Calculated properties

1. NbRuCoAl (space group Pmmm): LDA magnetic moment per atom 0.09 μB/atom
2. Fe₄Ir₂GaSn (space group P4̄m2): LAK magnetic moment per atom 1.52 μB/atom